Within r²SCAN, a neutral vacancy on the Y sublattice in tetragonal Ir2MgY2 (space group #127) (yttrium chemical potential at its upper limit) is found to have a defect formation enthalpy ΔH_f of 3.6 eV.